Simulation summary

ωB97M-V//ωB97X-D3(BJ) predicts that gaseous VF (name: vanadium monofluoride) has a V 4s contribution to the hole orbital after ionisation without geometry relaxation of 73 %, a V 3d contribution to the hole orbital after ionisation without geometry relaxation of 22 %, a contribution from outside the free atoms' occupied shells to the orbital emptied by vertical ionisation of 5 % and a root-mean-square radius of the orbital emptied on vertical ionisation of 1.7 Å.